| crystal | symmetry | case | functional | remark | result |
|---|---|---|---|---|---|
| gaseous Mo(NH2NH)I3 | - | - | ωB97M-V//ωB97X-D3(BJ) | the singlet is spin-contaminated, so the true gap may be twice this | energy of the singlet state with respect to the triplet state 32.7 kJ/mol |
| Si diffusion along the Σ19 (331)[1-10] symmetric tilt grain boundary in fcc Al | - | - | RPBE | the same calculation in r2SCAN missed its lab check | activation energy Q for diffusion parallel to [1-10], incl. any defect formation 0.31 eV; activation energy Q for diffusion parallel to [11-6], incl. any defect formation 0.97 eV; activation energy difference relative to bulk diffusion, along the easiest direction -0.80 eV; lowest grain-boundary diffusion activation energy relative to bulk, including the segregation energy -1.05 eV |
| the reaction SiH2I2* → SiHI2* + H* on Si-terminated C54-TiSi2(111) precovered with 8.8 Br per nm² | - | 1.36 nm² cell | harmonic transition-state theory on RPBE//rev-vdW-DF2 | the layer has a lower arrangement that the search missed; the barrier may be too high, as the path starts above the reactants' lowest state; the surface itself rearranges; counts from the reactant's rearranged layer; the top may be too high, as its layer is in a higher form than the reactant's; the search may have missed a lower arrangement of the layer; may include a further rebuilding of the surface; the layer is metastable | log10 γ (reaction probability per gas-phase collision with the surface, no blocking by the layer, 300 °C) -30.4 |
| α-cristobalite SiO2(101) surface with 4.9 single silanol groups per nm² | - | band of the Si-O stretch of OH bonded to Si (mixed with the motion of the slab's own bonds; 4 modes per cell) at the reacting site after the step O-HfCl3* + glycol → O-HfCl2(OCH2CH2OH)* + HCl (earlier: HfCl4 binds at O-H and loses Cl as HCl), A_cell = 1.6 nm² | r²SCAN+rVV10 | such values missed their lab check in r2SCAN+rVV10; the product may have lower forms | min. harmonic freq. in the band 950 cm⁻¹; highest harmonic frequency in the band 980 cm⁻¹ |
| otherwise clean (110)-oriented GaP surface | - | reaction C2H5* → H* + C2H4(g) (β-hydride elimination; the group's β H atom goes to a surface P atom that is bonded to its site) at two bonded surface atoms (Ga-C2H5 and bare P), lateral cell area of 1.25 nm² | transition-state theory on rev-vdW-DF2//r²SCAN+rVV10 | not checked against measurements | log10[k(400 °C)/s⁻¹] 5.0; log10[k(550 °C)/s⁻¹] 6.4; log10[k(700 °C)/s⁻¹] 7.3 |
| acid hydrolysis of the Si–O bond in the low-k organosilicate cluster model Si(CH3)3-OH by aqueous H3O⁺ | - | 1 M etchant, +3 explicit H2O, direct reaction, no adduct formed | ωB97M-V/SMD//B3LYP-D4 | this method missed its lab check; probably too high, as the hydronium must stay beside the bond | ΔE_elec of the reactant complex vs. separated reactants -34.9 kJ/mol; electronic energy of the transition state relative to the separated reactants (Si-O forms and Si-O breaks) 19.7 kJ/mol |
| an interstitial O2 molecule in amorphous In-Zn oxide (In:Zn = 1:1) | - | mean over sites beside voids | DFT-HSE06 | a learned potential made the glass; not checked against measurements, and a related check on crystals missed | effective electron–electron correlation energy U 0.22 eV |
| GaN (gallium(III) nitride) | - | complex formed by an interstitial Li atom and a Cd atom occupying a Ga lattice site (Li_i–Cd_Ga), charge +1, spin 1/2, about Cs symmetry, nucleus: N with 3 Ga at 1.94 to 1.95 Å and 1 Cd at 2.19 Å, with the most spin | DFT-HSE06 | - | l = 1 component of the spin population in the atom's PAW sphere 0.332 electrons |
| anatase-phase TiO2 (space group I41/amd) with 6.25% of the Ti atoms replaced by Ce (1.8×10²¹ cm⁻³) | - | periodically repeated neutral dopants, lattice constants fixed at the undoped r2SCAN values, no SOC | HSE06 on r²SCAN geometries | not checked against measurements; other states lie between the host-like edges | calculated occupied–unoccupied gap of the doped cell on the sampled k-grid 3.577 eV |
| abstraction reaction Br + Al(N(CH3)2)3 → Al(CH3NCH2)(N(CH3)2)2 + HBr (gas phase) | - | - | collision-limit rate theory on ωB97M-V//ωB97X-D3(BJ) | no saddle was found, and the real rate may be far lower; the pair may be trapped as a complex | log10 of the upper-bound bimolecular rate constant in cm³/(molecule·s) at 100 °C (high-pressure limit) -9.9; log10 of the upper-bound bimolecular rate constant in cm³/(molecule·s) at 200 °C (high-pressure limit) -9.6; log10 of the upper-bound bimolecular rate constant in cm³/(molecule·s) at 300 °C (high-pressure limit) -9.5; log10 of the upper-bound bimolecular rate constant in cm³/(molecule·s) at 400 °C (high-pressure limit) -9.4 |
| Si (silicon) | - | complex formed by an interstitial Cl atom and substitutional As (Cl_i–As_Si), total magnetic moment 1 μB for q = +1 and 0 μB for q = 0, metastable configuration at q = 0 | DFT-r2SCAN | one charge is never the lowest (negative U); this method missed its lab check | (+/0) CTL above the VBM 0.56 eV; donor ionization energy (+/0) 0.21 eV |
| beta-Si3N4 | P63/m | Mg on Si's site next to Si on N's site, charge +1, on the N site with 3 Si at 1.73 Å, atom: Mg with 4 N at 2.05 to 2.52 Å and 2 Si at 2.50 to 2.51 Å, part of the defect | DFT-r2SCAN | - | ground-state Bader charge of Mg 1.60 e |
| Co diffusion along the Σ13 (320)[001] symmetric tilt grain boundary in fcc Cu | - | - | RPBE | the same calculation in r2SCAN missed its lab check; may depend on the cell's width | migration barrier of the Co_Cu–V_Cu complex in the [2-30] direction 0.62 eV; cobalt interstitial or interstitialcy migration barrier in the [2-30] direction 1.17 eV |
| W (tungsten) | Im-3m, no. 229 | step along the [0-11] direction, of the type produced by an offcut toward (100), on the (211)-oriented surface, obtained from the unreconstructed stepped (311) surface with single-layer steps and 7.3 Å terraces | DFT-PBEsol | the same calculation in r2SCAN+rVV10 missed its lab check; depends on the convention for the terraces' area, here their perpendicular projection | formation energy per step-edge period 626 meV; E_step per unit length 140.2 meV/Å |
| WN (tungsten mononitride) | Pm-3m, no. 221 | He bound to the W vacancy, helium with 4 N in its first coordination shell | DFT-r2SCAN | - | He Bader charge -0.08 e; helium atomic volume V from Bader partitioning 5.0 Å^3 |
| La2Si2O7 glass | - | reaction La-O + NH3 → La-NH2 + H-O of one molecule with one La-O bond, avg. over 3 typical bond sites | rev-vdW-DF2 on r²SCAN+rVV10 geometries | barely checked against measurements; a learned potential made the glass; probably about 0.2 eV too low, to judge by coupled cluster on molecules; the search is unsure in glasses with a metal; at some sites the attacked bond doesn't fully break; a higher saddle may lie on the way; at some sites it includes a lasting rearrangement of the glass; at some sites a higher saddle may lie on the way | ΔE‡ (relative to the separated gas molecule and glass) 1.68 eV |
| amorphous In-Ga-Zn oxide (In:Ga:Zn = 1:2:1) | - | Zn atom (bonded to 3 O and 1 H; to 4 O without the defect; 1.77 Å from the defect) at an O vacancy holding two H (charge +2; as one H on metal and a hydroxyl; the missing O was bonded to 1 In, 1 Ga and 1 Zn; nearest metals Zn at 1.9 Å, Ga at 2.1 Å, In at 2.9 Å, Ga at 3.3 Å and Ga at 3.3 Å) | HSE06 on r²SCAN geometries | such values missed their lab check; a learned potential made the glass | nuclear quadrupole coupling constant C_Q of ⁶⁷Zn 14.5 MHz |
| amorphous In-Ga-Zn oxide (In:Ga:Zn = 1:3:2) | - | O atom (bonded to 1 In, 1 Ga and 1 Zn at 1.87 to 2.03 Å), defect-free, quenched sample 6 | LAK on r²SCAN geometries | such values missed their lab check; a learned potential made the glass | ¹⁷O quadrupolar coupling constant C_Q 5.30 MHz |
| polar α-In2Se3-type monolayer Ga2Te3 covered with a monolayer of PtS2 | - | PtS2 (2×2) rotated 30° on the four-coordinate face of the polar monolayer (√3×√3), the latter strained to match and polarized toward the interface | optB86b-vdW | not checked against measurements; rough, as the gap is nearly or fully closed; sensitive to the choice of valence shells | binding energy per area between adjacent layers 17.29 meV Å⁻²; vertical separation between the closest atomic planes of neighboring layers 3.430 Å |
| ZrSi2 | Cmcm | dissolved Co, rich limits set by the pure elements or spontaneous vacancies, ignoring other compounds | DFT-r2SCAN | this method missed its lab check | equilibrium activation energy for diffusion by the Zr vacancy mechanism, relative to its most stable site (Zr-rich limit) 10.00 eV; Zr-rich equilibrium activation enthalpy of diffusion via V_Si, with its most stable site as the zero of energy 2.21 eV; Si-rich equilibrium activation enthalpy of diffusion via V_Zr, with its most stable site as the zero of energy 6.83 eV; equilibrium activation energy for diffusion by the Si vacancy mechanism, relative to its most stable site (Si-rich limit) 3.79 eV |
| formation of HCO* and OH* from HCOOH* on ruthenium (0001) precovered with CO at an areal density of 5.9 × 10¹⁴ cm⁻² | - | lateral cell area: 1.02 nm² | rev-vdW-DF2 | this method missed its lab check on clean surfaces' barriers | E_a from the adsorbed reactant 0.56 eV; ΔE_a,app (covered − clean), with gas-phase reference states 0.09 eV |
| A-lanthana | - | complex formed by a Zr atom occupying a La lattice site and a N atom occupying an O lattice site (Zr_La–N_O), charge +3, spin 1/2, on the O site with 4 La at a mean 2.39 Å, about C1 symmetry, nucleus: La with 6 O at 2.33 to 2.74 Å and 1 N at 2.57 Å, 2.57 Å from the atom with the most spin | DD-PBE0 on HSE06 geometries | the isotropic part lacks core polarization | isotropic part of the ¹³⁹La hyperfine tensor -9.35 MHz; ¹³⁹La dipolar hyperfine term A_dip (A∥ = A_iso + 2A_dip) 1.55 MHz |
| an adlayer of iPr-amd on Al/Cu-terminated θ-CuAl2(101) | - | 1.88 nm² cell, iPr-amd: N,N'-diisopropylacetamidinate | RPBE//rev-vdW-DF2 | not checked against measurements; the surface itself rearranges; at best metastable in rev-vdW-DF2; may be far too high, as forms that rebuild the surface were set aside | adlayer energy of formation normalized per adsorbate, 2.7 adsorbates per nm², reference gases CH4, NH3 and H2 10.62 eV |
| anatase TiO2 | I41/amd | Zn on Ti's site, net spin 1 μB at charge -1 and 0 μB at charge -2 | DFT-r2SCAN | one charge is never the lowest (negative U) | mass-weighted lattice relaxation ΔQ between the -1 and -2 charge states 2.33 amu^½ Å; largest atom displacement on changing charge state, -1/-2 0.18 Å |
| amorphous Al2O3 on β-Ga2O3(-201) | - | Al atom (bonded to 4 O at 1.73 to 1.81 Å; 2.1 Å from the defect's centre; 4.0 Å into the amorphous Al2O3 from the interface) at an O vacancy (charge +2; 4.4 Å into the amorphous Al2O3 from the interface) in a stack | DFT-HSE06 | one small model of the interface; the glass has partly ordered | ground-state Al partial charge from intrinsic atomic orbitals 1.37 e |
| surface reaction CHCCHCHC_ads → CCHCHC_ads + CH_ads on Ni2Al3(10-11), Al termination | - | - | harmonic transition-state theory on rev-vdW-DF2 | this method missed its lab check on barriers | log10 of the forward rate constant in s⁻¹ at 200 °C -1.0; log10 of the forward rate constant in s⁻¹ at 300 °C 1.4; log10 of the forward rate constant in s⁻¹ at 400 °C 3.2; log10 of the reverse rate constant in s⁻¹ at 300 °C, per site at unit coverages -4.3 |
| Al3O3N glass | - | one Ne atom, at one cell's bottleneck, in a ring of 5 Al, 1 N and 4 O atoms, centred 1.61 Å from the nearest atom of the undisturbed glass, closest contact Ne to O 2.12 Å, at the transition state | r²SCAN+rVV10 | a learned potential made the glass | guest harm. vib. freq. (highest, glass fixed) 490 cm⁻¹; 2nd largest harmonic wavenumber of the guest species with the host immobilized 280 cm⁻¹ |
| restructured clean m-ZrO2(001) after substituting 2 Br for each of 0.9 O atoms per nm² | - | reaction O(surface) + 2 HBr(g) → 2 Br(surface) + H2O(g), A = 1.07 nm² per surface cell | rev-vdW-DF2//r²SCAN+rVV10 | not checked against measurements | mean differential reaction energy over the range from zero to this coverage -2.75 eV |
| ferroelectric lithium tantalate | - | Au atom occupying a Ta lattice site (Au_Ta) | DFT-r2SCAN | this charge state isn't settled | Au–O nearest-neighbour bond length for charge +4 1.93 Å; off-centre displacement of the Au atom at charge +4 0.14 Å; Au–O nearest-neighbour bond length for charge -2 2.00 Å; off-centre displacement of the Au atom at charge -2 0.06 Å |
| Pt diffusion along the coincidence interface of Ir(111) with Ti-terminated TiN(111) | - | matched at 16:13 surface cells, rotated by 13.9°, TiN strained by 0.8% and 0.8% | DFT-r2SCAN | this method missed its lab check; an idealized interface | energy of substitutional Pt relative to the lowest-energy Pt configuration there 0.00 eV |
| clean Ta(110) slab | - | etch step SF6(g) → F (on 2 Ta) + 4 F (each on 3 Ta) + SF (on 4 Ta) (SF6 breaking its S-F bond), A = 1.23 nm² per surface cell | transition-state theory on RPBE//r²SCAN+rVV10 | not checked against measurements | common logarithm of the reaction frequency per free site in s⁻¹ at 250 °C, gas supplied at 1 Torr -0.6; common logarithm of the reaction frequency per free site in s⁻¹ at 600 °C, gas supplied at 1 Torr 1.2 |
| indium zinc oxide (amorphous, 1 In per 3 Zn) | - | Zn atom (bonded to 4 O and 1 H; to 5 O without the defect; 1.80 Å from the defect) at an O vacancy holding one H (charge -1; as H on metal; the missing O was bonded to 1 In and 3 Zn; nearest metals Zn at 1.9 Å, Zn at 2.1 Å, Zn at 2.1 Å, In at 2.2 Å and Zn at 3.1 Å) | LAK on r²SCAN geometries | such values missed their lab check; a learned potential made the glass; it may ionize in a larger cell; metals trap two of the electrons, and in HSE06 such forms are almost never as stable as charge +1 | nuclear quadrupole coupling constant C_Q of ⁶⁷Zn -12.2 MHz |